InCuNaBr6 in C2 was studied in r2SCAN+rVV10 shifted to the HSE06 gap, where its refractive index n along [010] at λ = 589 nm equals 1.92, its refractive index (589 nm, 29° from c) equals 2.06 and its n(589 nm) at 31° from the a axis equals 2.23.

Within r2SCAN shifted to the HSE06 gap, ThCs2F6 in Immm is found to have a refractive index for 589 nm light polarised parallel to the a-axis of 1.50, a refractive index n along [010] at λ = 589 nm of 1.51 and a n (E ∥ c, λ = 589 nm) of 1.51. As measured, ThCs2F6 (phase not stated) has a refractive index of 1.506 (at 589 nm, greatest principal value) and a refractive index of 1.5 (at 589 nm, least principal value).